Computed values

m-zirconia, O–Cl defect pair (O(i)–Cl(O)), charge -1, on the O site with 3 Zr at 2.05 to 2.16 Å, atom: Zr with 6 O at 2.07 to 2.19 Å and 1 Cl at 2.49 Å, 2.3 Å from the defect by PBEsol ΔSCF on r2SCAN geometries (remark: such values missed their lab check, which had only other elements) -> Zr 3d BE shift vs. pristine crystal -0.05 eV